formula & system & theory & remark & change on doping in the vacuum-level step (polarization's positive face minus polarization's negative face) [eV] \\
\hline
free-standing (111) slab of polar orthorhombic (Pca21) Hf$_{0.5}$Zr$_{0.5}$O$_2$ with 6 cation layers & polar axis c, Hf and Zr in alternate planes, with 1 × (OH⁻ added on the positive face and H⁺ added on the negative face), doped with 1 Ti for Hf per 45 Å² cell, dopants in the middle layers & LDA on r2SCAN+rVV10 geometries & not checked against measurements; sensitive to the arrangement of H; its sign can depend on which middle layer the dopants took & -0.06 \\